At the r2SCAN+rVV10 level, the (10-2) surface of C8H8Cu2N8 (P21/c) (ending in N (out of CNH) over CH (out of CNH) and H, from the bulk band edges) shows an ionization potential of 6.0 eV.

According to HSE06 hybrid DFT, the orthorhombic C₃H₆KO₇P(100) surface (P2₁2₁2₁) (terminated by KHO (out of KHO₂) over HO, HO (out of HC₂O), half a layer of O, P, 2 C (out of HC₂O), O, H, O (out of KHO₂) and H₂C, from the bulk band edges) has an ionization potential of 6.5 eV.

According to HSE06 hybrid DFT, the cubic Rb₂KFeF₆(100) surface (Fm-3m) (terminated by KFeF₄ over F, from the bulk band edges) has an ionization potential of 7.6 eV.

At the r2SCAN meta-GGA level, the barytocalcite barium calcium carbonate(001) surface (terminated by O over C, from the bulk band edges) shows an ionization potential of 6.8 eV.

According to HSE06 hybrid DFT, the trigonal Sr₃Te₂S(10-11) surface (P-3m1) (terminated by half a layer of S over Sr, from the bulk band edges) has an ionization potential of 5.0 eV.

According to HSE06 hybrid DFT, the trigonal Rb₃Er(PO₄)₂(01-11) surface (P-3m1) (terminated by half a layer of Rb over O, from the bulk band edges) (remark: 4f levels left out) has an ionization potential of 6.0 eV.

According to r2SCAN meta-GGA, the tetragonal Zr₃SiO₈(112) surface (I-42m) (terminated by 3 O over O and Zr₃Si, from the bulk band edges) has an ionization potential of 8.4 eV.

According to HSE06 hybrid DFT, the triclinic SrTi₄O₈(011) surface (P-1) (terminated by half a layer of O over half a layer of O and Ti, from the bulk band edges) has an ionization potential of 5.7 eV.

According to HSE06 hybrid DFT, the rock-salt magnesium monosulfide(100) surface (Fm-3m) (terminated by MgS over MgS, from the bulk band edges) has an ionization potential of 6.0 eV.

At the HSE06 hybrid DFT level, the (102) surface plane of monoclinic zirconium trisulphide (ZrS₃) (P2₁/m) (terminated by S over S, Zr, S, S, S and S, from the bulk band edges) shows an ionization potential of 6.4 eV.

At the r2SCAN meta-GGA level, the half-Heusler titanium cobalt antimonide(111) surface (terminated by Ti over Co, from the bulk band edges) shows an ionization potential of 4.0 eV.

At the HSE06 hybrid DFT level, the triclinic BaSi₇P₁₀(01-1) surface (P1) (terminated by P over Si, from the bulk band edges) shows an ionization potential of 6.0 eV.